Calculated properties

compound, method, Al-H distance in the transition state (breaking bond) [Å], magnitude of the transition state's imaginary frequency (rigid slab) [cm-1], net Bader charge on the adsorbate in the transition state [e], zero-point correction to the forward barrier [eV]
the reaction AlH3* → AlH2* + H* on Al/Ru-terminated RuAl(110), rev-vdW-DF2, 2.45, 376, 0.60, -0.04